GeBiSbTe4 in P2_1/m by rev-vdW-DF2 => formation energy from the elements -0.15 eV per atom
Ba3ZrTi2O9 in Amm2, P_O defect (next to 2 Ti), 11.1% P by PBE => lattice constant a 13.09 Å, unit-cell edge length b 5.965 Å, unit-cell parameter c 6.038 Å, mean distance between the dopant and its 2 nearest neighbours 2.573 Å, relative variation of the volume per atom 10.93 %
CoNiGeSi in Pmc2_1 by RPBE => density of states within about 0.2 eV of the Fermi energy 0.331 states/eV per atom
InGa3P3As in P3m1, V_As× defect, 32-atom cell by LDA => calculated energy gap between occupied and unoccupied states 0.000 eV
t-ZrO2, Nb_Zr defect, 1 in 8 by PBEsol => substitution energy 3.32 eV
Pb2CGe(11-20) surface in R3m, 8.2 Å film by PBEsol => γ_surf 0.95 J m-2
W3Mo2Ge4Si6 in I4mm, As substituting for Ge (site 1 of 4), 25% As by rSCAN => density of states within about 0.4 eV of the Fermi energy 0.218 states/eV per atom
KI, (001)-oriented slab, about 11 Å thick, with Rb for the outermost K by PBE => calculated lowest direct bandgap 3.909 eV